Computed values

TlMoO6P(111) surface (Fddd, #70) (outermost layer O, subsurface O and TlO, from the bulk band edges) was studied in HSE06, where its ionization potential (IP) equals 8.35 eV.
Cr vacancy diffusion in Cr3Ge (Pm-3n, #223) (path: the easiest) was studied in r²SCAN on a learned potential's paths, where its migration barrier E_m equals 0.99 eV.
The complex formed by Lu on the Hf site and Y on the Hf site in monoclinic HfO2 was studied in r²SCAN, where its metastable acceptor level (0/1−) above E_v equals 0.31 eV and its metastable double acceptor level (1−/2−) above E_v equals 0.25 eV.
The complex formed by Ti on the Al site and a H interstitial in 2H-AlN was studied in r²SCAN, where its association energy for Ti_{Al}^{1+} + H_{i}^{1+} -> (Ti_{Al}-H_{i})^{2+} (positive if bound) equals -0.58 eV, its association energy for Ti_{Al}^{1+} + H_{i}^{1-} -> (Ti_{Al}-H_{i})^{0} (positive if bound) equals 1.31 eV, its association energy for Ti_{Al}^{0} + H_{i}^{1-} -> (Ti_{Al}-H_{i})^{1-} (positive if bound) equals 0.72 eV and its association energy for Ti_{Al}^{1-} + H_{i}^{1-} -> (Ti_{Al}-H_{i})^{2-} (positive if bound) equals 0.09 eV.
A vacant O site in CrVO4-type InPO4 (Cmcm, #63) (Wyckoff site 8f, x = 0, y = 0.25, z = 0.06) was studied in r²SCAN with HSE06 band edges (remark: further charges may be stable), where its double donor level (2+/1+) above E_v equals 1.50 eV, its double donor level (2+/1+) below E_c equals 2.96 eV, its donor level (1+/0) above E_v equals 1.77 eV and its donor level (1+/0) below E_c equals 2.69 eV.
Sr on the Ag site in AlZn2AgSe4 (I-42m, #121) (at the chemical potential limit most favorable to the defect) was studied in r²SCAN with HSE06 band edges, where its ΔE_f(q = +1) with the Fermi energy at the VBM equals 0.66 eV and its ΔE_f(q = 0) with the Fermi energy at the VBM equals 2.85 eV.
Within r²SCAN with HSE06 band edges, Cl on the O site in CdAg2O4 (I41/a, #88) (remark: further charges may be stable) is found to have a number of unpaired spins in charge state +1 of 0.00 and a number of unpaired spins in charge state 0 of 1.
Ge on As's site in As2SO6 (P21212) was studied in r²SCAN+rVV10 with HSE06 band edges, where its number of unpaired spins in charge state +1 equals 0.00, its number of unpaired spins in charge state 0 equals 1 and its number of unpaired spins in charge state -1 equals 0.00.